{"formula": "amorphous InGaZnO4 of low density (5.53 g/cm³)", "case": "Zn atom (bonded to 4 O; to 5 O without the defect; 3.45 Å from the defect) at interstitial H (charge -1; as H on metal; nearest metals Zn at 1.7 Å, Zn at 1.7 Å, Ga at 3.3 Å, Zn at 3.5 Å and In at 3.7 Å)", "xc": "DFT (r2SCAN)", "remark": "such values missed their lab check; a learned potential made the glass; usually not the lowest form at this charge", "quadrupole coupling C_Q of ⁶⁷Zn [MHz]": -23.7, "field-gradient asymmetry η": 0.60}